Simulation summary

Ag₂AlGaS₄ [I4̄, no. 82] was studied in DFT-PBEsol, where its bulk modulus K equals 74 GPa.

MoNb₂AlC₂ [P3m1, no. 156] was studied in PET-OMat-S (machine-learned potential), where its bulk modulus K equals 195 GPa.

Within DFT-PBEsol, Ti₇Cr [Cmmm, no. 65] is found to have a bulk modulus K of 122 GPa.

Within DFT (LDA), KNaCdS₂ [I4̄m2, no. 119] is found to have a bulk modulus K of 32 GPa.

Rb3Ag3Sb2 [R-3m] was studied in PET-OMat-S+D3(BJ) (machine-learned potential), where its bulk modulus K equals 20 GPa.

Within PET-OMat-S (machine-learned potential), Ta₅Ni [C2/m, no. 12] is found to have a bulk modulus K of 197 GPa.

MgHgZnTe₃ [Cm, no. 8] was studied in PET-OMAD-S (machine-learned potential), where its bulk modulus K equals 40 GPa.

TiNbAl₆ [C2/m, no. 12] was studied in DFT-PBEsol, where its bulk modulus K equals 122 GPa.

Within MACE-MPA-0 (machine-learned potential), BaIrNiAu [R3m, no. 160] is found to have a bulk modulus K of 69 GPa.

InGaF₆ [R3̄, no. 148] was studied in PET-MAD-S 1.6 (machine-learned potential), where its bulk modulus K equals 33 GPa.

Hf₃ZrCN₂ [I4mm, no. 107] was studied in MACE-MPA-0 (machine-learned potential), where its bulk modulus K equals 218 GPa.

Within PET-OMAD-S (machine-learned potential), PdCuMg₂ [P4/mmm, no. 123] is found to have a bulk modulus K of 84 GPa.